formula; symmetry; case; functional; valence band maximum below the vacuum level [eV]
(110)-oriented ordered Mg0.5Hg0.5Te surface; I-42d, No. 122; thickness t = 13.7 Å; HISS; 6.09
NaCN4H3O; Pmma, No. 51; 2D sheet, layer number N = 1; rev-vdW-DF2; 6.69